| formula | space group | case | theory | remark | log10 of the vacancy concentration per host atom required to trap 50% of the N at 100 °C | log10 of the vacancy concentration per host atom required to trap 50% of the N at 400 °C | log10 of the vacancy concentration per host atom required to trap 50% of the N at 800 °C |
|---|---|---|---|---|---|---|---|
| Al3Ni2 | P-3m1 | N bound to the Al vacancy, lowest-energy Al site | r2SCAN | not checked against measurements; the lowest interstitial has a host atom off its site, which may take a high barrier to reach; in the undisturbed crystal it would dissolve less, bind to vacancies more strongly and perhaps move faster; includes the vacancy's move to another kind of site | -11.9 | -6.4 | -3.9 |